Calculated properties

crystal & space group & case & method & remark & result \\
\hline
MgIn3Sn2 & Cmmm, #65 & (010) face, 14.3 Å thick film & HSE06 hybrid DFT & doubtful & electronic density of states near the Fermi level (within about 0.2 eV) 0.438 states/eV per atom \\
AuSn5P4 & I4/mmm & (001) surface, 13.8 Å film & r2SCAN meta-GGA & - & electronic density of states near the Fermi level (within about 0.2 eV) 0.350 states/eV per atom \\
SrMgAg2Ga2 & - & thin film exposing the (10-10) face, thickness ≈ 12 Å & vdW-DF3-opt1 & doubtful & electronic density of states near the Fermi level (within about 0.2 eV) 0.537 states/eV per atom \\
SrMnSi & P4/nmm, #129 & (100) face, 3.9 Å thick film & DFT (PBEsol) & - & electronic density of states near the Fermi level (within about 0.2 eV) 0.855 states/eV per atom; spin polarization around the Fermi energy -15.57 %; maximum atom-resolved spin moment 2.614 μ_B \\
EuPd3 & - & thin film exposing the (111) face, roughly 7 Å in thickness, outermost Eu sites occupied by La & PBEsol+U & - & electronic density of states near the Fermi level (within about 0.2 eV) 0.708 states/eV per atom; spin polarization around the Fermi energy 42.77 %; maximum atom-resolved spin moment 6.626 μ_B \\
BaAu2InSn & I-4m2, #119 & (100) face, 4.6 Å thick film & DFT (PBEsol) & doubtful & electronic density of states near the Fermi level (within about 0.2 eV) 0.620 states/eV per atom \\
VMoO5 & Cm, #8 & (010) face, 9.3 Å thick film & HSE06 hybrid DFT & - & electronic density of states near the Fermi level (within about 0.2 eV) 0.232 states/eV per atom \\
AgInSe2 & R3m, #160 & - & r2SCAN+D3(BJ) & - & electronic density of states near the Fermi level (within about 0.2 eV) 0.151 states/eV per atom; average Fermi velocity 2.899 10⁵ m/s \\
anti-rutile Ti2N & - & (110) face, 6.9 Å thick film & DFT (PBEsol) & - & electronic density of states near the Fermi level (within about 0.2 eV) 0.909 states/eV per atom \\
PrGeSi & Imma, #74 & - & PBEsol+U+SOC & - & electronic density of states near the Fermi level (within about 0.2 eV) 0.388 states/eV per atom; maximum atom-resolved spin moment 1.886 μ_B; highest atom-resolved orbital moment m_L in absolute value 0.846 μ_B \\
Ta2WC3 & I4/mmm, #139 & (001) face, 6.6 Å thick film & DFT-LDA & - & electronic density of states near the Fermi level (within about 0.2 eV) 0.460 states/eV per atom \\
W2Pt4Ni3 & C2/m, #12 & (100) face, 8.1 Å thick film & TASK & - & electronic density of states near the Fermi level (within about 0.2 eV) 0.692 states/eV per atom \\